Computed values

FePtNi6 in Fm-3m (+2% biaxial strain in the (111) plane) was studied in DFT (PBE), where its lattice constant a equals 7.277 Å, its density equals 10.40 g/cm³, its mean distance to the nearest neighbour equals 2.545 Å, its shortest distance from Pt to its first shell of neighbours equals 2.545 Å, its longest distance from Pt to its first shell of neighbours equals 2.600 Å and its strain normal to the (111) plane equals -1.254 %.
Within r2SCAN meta-GGA, Cd$_{2}$Zn$_{3}$SeTe$_{4}$ in R3m (at 1.5 GPa) is found to have a lattice constant a of 4.339 Å, a lattice constant c of 53.45 Å, a density of 5.776 g/cm³, a mean distance to the nearest neighbour of 2.625 Å, a shortest distance from Cd to its first shell of neighbours of 2.619 Å and a longest distance from Cd to its first shell of neighbours of 2.807 Å.